Computed values

Calculations on Ba2Ru2RhAuB4 in C222 with PBEsol yield a K0 of 98 GPa.
Calculations on BaPdO3 in P63mc (uniaxial [11-20] strain of +2.4%) with PET-OMat-S (machine-learned potential) yield a ΔE vs. the undeformed cell of 2.445 meV atom⁻¹ and an axial stress under uniaxial loading (tensile positive) of 2.010 GPa.